Computed values

ordered Sn0.25Si0.25Ge0.5(11-20) slab (space group R3m), H-terminated 8.4 Å slab by DFT (PBE) → ionisation energy 4.58 eV
Ga3InSe2S2 (space group P3m1), Ge_Ga defect (next to 1 Ga and 3 S), 8.33% Ge-doped by PBE+D3 (remark: doubtful: the moment doesn't fit the electron count, so bands are partly filled on this k-mesh) → total magnetization of the cell 0.664 Bohr magnetons, largest local spin magnetic moment μ_spin 0.118 Bohr magnetons
GeSi2N4 (space group R3m) by r2SCAN+rVV10 → V/N 8.8 Å³/atom
cubic Cu5Lu, V_Lu^0 defect, calculated in a cell of 24 atoms by DFT (PBE) → mean outward displacement of first-shell atoms from the defect site -0.034 angstrom, maximum host-atom displacement 0.035 angstrom
Ta3CN2 (space group Imm2), (010) surface, 4.5 Å film by DFT (PBE) → computed band gap 0.00 eV
CsRb3F4 (space group Pm-3m) by DFT (PBEsol) → density 4.144 g/cm³, average nearest-neighbor distance 2.856 angstrom, lattice parameter a 5.713 angstrom, average distance between Rb and its 6 nearest neighbours 2.856 angstrom, average distance between Cs and its 6 nearest neighbours 2.856 angstrom
BN (space group I-4m2), B_N^0 defect, -2% biaxial strain in the (001) plane, 32-atom supercell by DFT (PBE) → computed widest DOS gap near the Fermi level E_F 2.168 eV, computed E_LUMO − E_HOMO 0.000 eV [experimental value: undoped BN (hexagonal, P63/mmc): band gap = 6.0 eV (direct)]
Sb4S3SeTe2, Sn_Sb defect (site 3 of 4) in a sheet, 1/16 substitution by DFT (PBE) (remark: doubtful) → conduction band minimum below the vacuum level 4.92 eV
Ni2Fe3 (space group I4/mmm) by PET-OMat-S (machine-learned potential) → V/N 11.3 Å³/atom
Ni2Co3Y (space group Cmmm) by MACE-MPA-0 (machine-learned potential) → Debye temperature (elastic) 389.2 K
MnP-type NiSi(001) slab, 11.0-Å-thick slab by RPBE (remark: doubtful: it includes the strain energy of another functional's geometry) → E_surf 1.86 J/m2
PbHfS3 (space group Pnma), (010) surface, 7.6 Å film by DFT (PBE) → average nearest-neighbor distance 2.454 angstrom, separation of the film's two opposite outermost atomic planes 7.343 angstrom, minimum atomic pair distance r_min 2.365 angstrom
InNi2Sb(100) slab (space group Pmn2_1), 3.8-Å-thick slab by DFT (PBE) → average nearest-neighbor distance 2.395 angstrom, separation of the film's two opposite outermost atomic planes 3.287 angstrom, minimum atomic pair distance r_min 2.294 angstrom
VTeSe, Ta_V defect in a sheet, 14.3% Ta-doped by DFT-LDA → vertical height h between the lowest and highest atoms 3.365 angstrom, doped-site bond distance d_avg, averaged over the 6 nearest neighbours 2.646 angstrom, relative variation of the area per atom 1.359 %
Cd2AsBr(11-20) slab (space group P3m1), 6.7-Å-thick slab by DFT (PBEsol) → ionisation energy 5.31 eV
CsBSe3(001) slab (space group P2_1/c), 6.1-Å-thick slab by PBE+D3(BJ) → computed band gap 1.57 eV
Al6Zr10O (space group P-31m), Al_i^0 defect, 34-atom cell, chemical potentials of the pure elements by DFT (r2SCAN) (remark: doubtful: it includes the strain energy of another functional's geometry) → formation energy E_f 1.41 eV
Al2AsSb (space group P3m1), neutral Sb vacancy, 36-atom cell by hybrid DFT (HSE06) → computed widest DOS gap near the Fermi level E_F 0.685 eV, computed E_LUMO − E_HOMO 0.000 eV
Al2VSc (space group Pmmm) by MACE-MPA-0 (machine-learned potential) → isotropic shear modulus μ (Hill approximation) 51.32 GPa, VRH Young's modulus 132.0 GPa, Poisson's ratio ν_H in the Hill approximation 0.286, polycrystalline longitudinal elastic wave velocity v_l 6.771 km s⁻¹, polycrystalline transverse sound velocity 3.706 km s⁻¹, Debye temperature (elastic) 481.8 K
TiGe2O6(001) slab (space group C2), 11.7-Å-thick slab by optB88-vdW → ionisation energy 8.68 eV
Cd5S4Se (space group Imm2), (100) surface, 6.2 Å film by DFT (r2SCAN) → ionisation energy 6.05 eV
Th2Ga (space group I4/mcm), neutral Th vacancy, 24-atom cell, Th-rich by r2SCAN+D3(BJ)-ATM+SOC (remark: doubtful: it includes the strain energy of another functional's geometry) → formation energy E_f 3.30 eV
Rh2LiSi2 (space group P4/mbm), V_Si^0 defect, calculated in a cell of 30 atoms by DFT (PBE) → DOS within ~0.4 eV of E_F 0.269 states/eV per atom
Na3S2O (space group P3) by DFT (PBEsol) (remark: doubtful: the cell is unstable against strain in DFT) → incompressibility 31 GPa